Computed values

A C atom (bonded to O and 2 C; one of 2 alike) of intact adsorbed acetylacetone (enol) on amorphous HfO2 with 6.7 F per nm² (coverage 0.84 per nm²) was studied in r2SCAN ΔSCF on r2SCAN+rVV10 geometries (remark: not checked against measurements; one small patch, and a learned potential made the glass; the surface is metastable, as it has a lower form), where its initial-state part of the C 1s shift (relative to C bonded to O and 2 C in gaseous Hacac, C-O 1.25 Å, C-C 1.43 to 1.50 Å) equals 2.11 eV.

A C atom (bonded to H, 2 C and Co; one of 5 alike) of intact adsorbed CoCp(CO)2 on clean (001) face of TiSi2 in the C54 structure (surface coverage 0.64 nm⁻²) was studied in r2SCAN ΔSCF on r2SCAN+rVV10 geometries (remark: not checked against measurements; the thin slab distorts; the surface is metastable, as it has a lower form; at best metastable, as a reacted form is lower; a bond of the surface opens), where its initial-state part of the C 1s shift (relative to C bonded to H, 2 C and Co in gaseous CoCp(CO)2, after adding the adsorbate-free surface's work function) equals -0.08 eV.